- La$_{4}$ThTi$_{2}$O$_{12}$ [C2/m], spin polarization neglected: DFT-r2SCAN formation energy -3.72 eV/atom
- Ga<sub>31</sub>TcSb<sub>8</sub>As<sub>24</sub> [R3m, No. 160]: r2SCAN+rVV10 formation energy -0.32 eV/atom